In3GaAl4As8 (Pm) / MACE-MPA-0 (machine-learned potential) / volume: 25.6 A^3/atom
Bi3SeS3 (P21/m), Te substituting for Se, 1 in 4 / TASK / N(E) within ~0.4 eV of EF: 0.199 states/eV per atom
PtGe2 (Pnnm), Zn substituting for Pt, 1 in 8 / WC / N(E) within ~0.4 eV of EF: 0.317 states/eV per atom
MgS2Sc (R-3m, #166), (11-20) slab, 9.0 Å thick film / WC / vacuum work function: 2.83 eV
Ca2NbRu6Ta3 (I4mm, #107) / SevenNet-l3i5 (machine-learned potential) / vt (polycrystal): 1.998 km/s / elastic-constant Debye temperature TD: 258.3 K
CaHfIr (P4/nmm), Ti substituting for Hf, 1 in 8 / AM05 (remark: doubtful: it includes the strain energy of another functional's geometry) / substitution energy E_sub: 0.25 eV
Cd3Hg4MgSe8 (C2, #5) / DFT (PBEsol) / hole effective mass (harmonic mean over directions): 0.667 m0 / alloy formation enthalpy from the C2/c parent compounds MgHgSe2 and CdHgSe2: 1.746 meV per atom
Ge3N8SiSn2 (Imm2, #44), Bi dopant on a Ge site (4-fold site), substituted fraction x = 1/6 / BEEF-vdW (remark: doubtful) / net spin magnetisation per cell: 0.249 Bohr magnetons / largest local magnetic moment (spin contribution): 0.051 Bohr magnetons
SrRhGa (P4/nmm), (100) surface, 8.7 Å film / DFT (PBEsol) / specific surface energy: 1.04 J/m^2
D019 Co3Mo, Nb dopant on a Co site, substituted fraction x = 1/18 / r2SCAN+rVV10 / N(E) within ~0.4 eV of EF: 0.786 states/eV per atom / spin polarisation of the electronic states near the Fermi level: -2.24 % / net spin magnetisation per cell: 11.83 Bohr magnetons / largest local magnetic moment (spin contribution): 1.099 Bohr magnetons
PdAuAl2 (Pmn21) / DFT (PBEsol) (remark: doubtful: the cell and its end members may not have kept one structure) / alloy formation enthalpy from the Pnma parent compounds AuAl and PdAl: -34.55 meV per atom
HfO6Pd2 (P-31m, #162) / hybrid DFT (HSE06) / unit-cell parameter a: 5.048 Å / cell length c: 4.482 Å / density: 8.180 g/cc / avg. NN distance rNN: 1.986 Å / Hf–neighbour distance averaged over the 6 closest atoms: 2.089 Å
Mg4Pt2PdAg (R-3m), neutral Pd vacancy, 32-atom cell / HSEsol / N(E) within ~0.4 eV of EF: 0.285 states/eV per atom
Ag2Au3 (I4/mmm, #139), neutral Au vacancy (next to 4 Ag and 8 Au), 25-site supercell, μ_Ag at the Ag-rich limit / r2SCAN+SOC (remark: doubtful: it includes the strain energy of another functional's geometry) / energy of formation: 0.63 eV
NbO14Sb3Sr4 (Cm, #8) / SevenNet-l3i5 (machine-learned potential) / volume: 14.6 A^3/atom
Mo3Se3STe2 (Cm) / hybrid DFT (HSE06) (remark: doubtful: it includes the strain energy of another functional's geometry) / alloy formation enthalpy from the Cm parent compounds Mo3S4Te2 and Mo3Se4Te2: 4.123 meV per atom
NbCl3Br (C2/m) / HSE06+D3 / calculated energy gap: 2.08 eV
FeRuTe4 (P2/m, #10), I dopant on a Te site (3-fold site), substituted fraction x = 1/16 / vdW-DF2 / calculated energy separation between the highest filled and lowest empty states: 0.000 eV
Rb4HfTe4 (I-42m), (110) surface, 10.5 Å film / hybrid DFT (HSE06) / specific surface energy: 0.18 J/m^2
CdN6Ta2Zn3 (C2, #5) / vdW-DF-C09 (remark: doubtful: it includes the strain energy of another functional's geometry) / E_f: -0.76 eV per atom
In3Ga2As4Sb (R3m), Hg substituting for Ga (site 2 of 2), 1 in 8 / PBEsol+D3(BJ) (remark: doubtful: it includes the strain energy of another functional's geometry) / substitution energy E_sub: 0.95 eV
HfN6Ti5 (P4/mmm, #123), neutral Ti-on-Hf antisite, 48-site supercell / DFT (PBEsol) / N(E) within ~0.4 eV of EF: 0.414 states/eV per atom
BaS4Ti (C2/c, #15), Zr dopant on a Ti site, substituted fraction x = 1/8 / DFT (r2SCAN) / substitution energy E_sub: -0.64 eV
CrRh2Te4 (C2/m, #12), (110) slab, 3.8 Å thick film / DFT (PBEsol) / specific surface energy: 0.66 J/m^2
CoSe2Ti6 (P-62m, #189), (10-10) slab, 17.8 Å thick film / DFT (PBEsol) / specific surface energy: 1.55 J/m^2
Cs3Mg4P4Rb (I4mm, #107) / DFT (r2SCAN) / electron band mass: 0.45 m0
Al5Ni2Ti (I4/mmm, #139) / MEAM (force field) (remark: doubtful: it relaxed to a cell whose proportions differ from the given one's by over 8%) / stiffness matrix element C44: 80.75 GPa / Poisson's ratio (Hill): 0.295 / aggregate compressional wave velocity VP: 7.145 km/s / vt (polycrystal): 3.853 km/s / elastic-constant Debye temperature TD: 528.9 K
BaMgAgGe2 (I-4m2), Sn substituting for Ge, 1 in 10 / PBEsol+D3(BJ) / N(E) within ~0.4 eV of EF: 0.286 states/eV per atom
MgScGaSe4 (P222) / LAK / hole effective mass (harmonic mean over directions): 1.307 m0 / alloy formation enthalpy from the P-42m parent compounds MgSc2Se4 and MgGa2Se4: 16.85 meV per atom
Ag2AlCo3 (C2/m, #12), (100) slab, 16.2 Å thick film / DFT (r2SCAN) (remark: doubtful: the cells may differ in a second way, such as a distortion that only some of them made, so their differences needn't come from the stated change) / vacuum work function: 3.92 eV
CN4Ta5 (P-6m2, #187), P dopant on a N site (site 2 of 2), substituted fraction x = 1/16 / HISS / N(E) within ~0.4 eV of EF: 0.212 states/eV per atom
L12 Co3Ta (Pm-3m, #221), Fe dopant on a Ta site, substituted fraction x = 1/8 / PBEsol+DMFT / maximum long-time d-shell magnetic moment in the paramagnetic phase: 2.145 Bohr magnetons / largest instantaneous d-shell moment m_inst: 2.538 Bohr magnetons